With GGA-PBEsol, we obtain for Ti7Ni6 (R-3m) a density of states within about 0.4 eV of the Fermi level of 1.204 states/eV per atom, a shear modulus (Hill average) of 76.59 GPa, a Young's modulus (Hill average) of 199.7 GPa, an elastic constant C11 of 310.0 GPa, an elastic constant C12 of 96.70 GPa and an elastic constant C13 of 116.7 GPa.